We ran LAK on r²SCAN geometries on InGaZnO4 (R3m) with Pb on 6.25% of the Zn sites (7.7×10²⁰ cm⁻³) (crystal with Ga and Zn in separate layers, periodic array of neutral dopants, at the undoped r2SCAN lattice, site symmetry m, no spin-orbit coupling) (remark: not checked against measurements) and found that its calculated mean energy of the Pb s level in the gap (above the valence band edge) is 1.25 eV, its calculated bottom of the Pb s level in the gap (above the valence band edge) is 1.22 eV, its calculated top of the Pb s level in the gap (above the valence band edge) is 1.28 eV, its filling of the Pb s level in the gap is 100 % and its share on Pb of the Pb s level in the gap is 28 %.